First-principles data

- orthorhombic ZnIrMg [Amm2]: HISS density of states within about 0.2 eV of the Fermi level 0.200 states/eV per atom
- L12 Pt3V: MACE-MPA-0 (machine-learned potential) (remark: without LO-TO splitting) top optical phonon 177 cm⁻¹
- cubic perovskite barium ruthenium trioxide [Pm-3m]: DFT (LDA) lowest optical phonon at the zone centre (negative if imaginary) 148.1 cm⁻¹
- MgPb2SSe2 [P-3m1]: MACE-MPA-0 (machine-learned potential) (remark: without LO-TO splitting) top optical phonon 278 cm⁻¹
- Rh2CuTi3 [Cmmm]: r2SCAN+rVV10 density of states within about 0.2 eV of the Fermi level 0.783 states/eV per atom
- monoclinic Sr2Li3NaSe4 [Cm]: PET-MAD-S 1.6 (machine-learned potential) volume 24.4 Å³ per atom
- tetragonal lithium tetrathioantimonate [I-42m]: DFT (r2SCAN) volume 21.8 Å³ per atom
- monoclinic Y2SrF8 [C2/m], -0.5% uniaxial strain along [001]: DFT (PBEsol) volume 13.0 Å³ per atom